{"formula": "MnNi14Cu", "sg": "P4/mmm, tetragonal", "xc": "r2SCAN", "manganese 3d occupation number per atom": 5.7, "occupied Mn 3d band center relative to the Fermi level [eV]": -2.69, "nickel 3d occupation number per atom": 8.8, "occupied Ni 3d band center relative to the Fermi level [eV]": -2.30, "copper 3d occupation number per atom": 9.7, "occupied Cu 3d band center relative to the Fermi level [eV]": -3.04}
{"formula": "UTcS3", "sg": "Pnma, orthorhombic", "xc": "r2SCAN", "uranium 6d occupation number per atom": 2.4, "uranium 5f occupation number per atom": 3.0, "occupied U 5f band center relative to the Fermi level [eV]": -0.88, "technetium 4d occupation number per atom": 5.9, "occupied Tc 4d band center relative to the Fermi level [eV]": -2.35, "sulfur 3p occupation number per atom": 4.4}